We ran r2SCAN on BiZrIrO6 [P-31c] and found that its mean net atomic charge of Bi from Bader analysis is 2.09 e, its mean net atomic charge of Zr from Bader analysis is 2.66 e, its mean net atomic charge of Ir from Bader analysis is 2.00 e and its mean net atomic charge of O from Bader analysis is -1.13 e.

We ran r²SCAN+U on Cr2AlFrO8 [P-3m1, No. 164] and found that its principal EFG component V_zz at the Fr site is -0.21 ×10²¹ V/m², its electric field gradient asymmetry η at the francium nucleus is 0.00, its principal EFG component V_zz at the Al site is 0.02 ×10²¹ V/m², its electric field gradient asymmetry η at the aluminum nucleus is 0.00, its unsigned quadrupole coupling constant (QCC) of Al is 0.070 MHz and its max. NQR freq. (Al) is 0.021 MHz.